{"formula": "hexagonal TaMoSe4", "sg": "P-6m2", "case": "Br-for-Se substitution (next to 3 Ta), 1 out of 16", "xc": "PBE+D3(BJ)", "length of lattice vector a [Å]": 3.360, "cell parameter along the c axis [Å]": 12.60, "average distance from the dopant site to its 3 nearest neighbors [Å]": 2.674, "relative change in mean atomic volume [%]": 1.016}
{"formula": "monoclinic MgGeO2", "sg": "P2_1/m", "xc": "SevenNet-l3i5 (machine-learned potential)", "remark": "doubtful: it relaxed to a cell whose proportions differ from the given one's by over 8%", "highest phonon frequency at q = 0 for the cell used in the calculation [cm⁻¹]": 599.0}
{"formula": "tetragonal HfNi2Si2", "sg": "I4/mmm", "case": "(100) slab, slab thickness = 9.3 Å", "xc": "DFT-PBEsol", "mean density of states in a window of roughly ±0.2 eV centred on E_F [states/eV per atom]": 0.700}
{"formula": "tetragonal Hf3TiCN3", "sg": "P4mm", "case": "Nb-for-Hf substitution (next to 4 C and 2 N), with 16.7% niobium", "xc": "rSCAN", "mean density of states in a window of roughly ±0.4 eV centred on E_F [states/eV per atom]": 0.323}